Computed values

DFT-PBEsol gives NbAuAl (space group I4mm, no. 107) a formation enthalpy of -0.3 eV atom⁻¹.
DFT-r2SCAN gives a Mn atom occupying a Mo lattice site in A15 Mo3Pt (space group Pm-3n, no. 223) (1 in 24) an electronic density of states near the Fermi level (within about 0.4 eV) of 0.944 states/eV per atom, a spin polarization near the Fermi level of -2.05 %, a net spin magnetization integrated over the cell of 2.339 μ_B and a largest atomic spin magnetic moment of 3.425 μ_B.